Calculated properties

zinc-blende CdS (F-43m), (110) surface, 8.4 Å film by LDA => γ_surf 0.6 J m-2
HfTiSi4 (Amm2), (010) surface, 7.2 Å film by PET-OMAD-S (machine-learned potential) => γ_surf 2.0 J m-2
orthorhombic Ag3Al (Pmmn, orthorhombic), (100) surface plane, 4.6 Å slab by r2SCAN => γ_surf 0.9 J m-2
HgZnS2 (R3m), (11-20) surface, 7.9 Å film by PBEsol => γ_surf 0.3 J m-2
MgZrRuIn (P4mm), (110) surface, 4.6 Å film by PET-OMat-S (machine-learned potential) => γ_surf 1.2 J m-2
alpha-silver gallate (R-3m, rhombohedral), (11-20) surface plane, 9.0 Å slab by PBEsol => γ_surf 1.0 J m-2
tetragonal CuSnP2 (I-42d, tetragonal), (110) surface plane, 5.9 Å slab by PET-OMAD-S (machine-learned potential) => γ_surf 0.8 J m-2
wurtzite zinc monoxide, (10-10) surface plane, 8.4 Å slab by PET-OMAD-S+D3(BJ) (machine-learned potential) => γ_surf 1.3 J m-2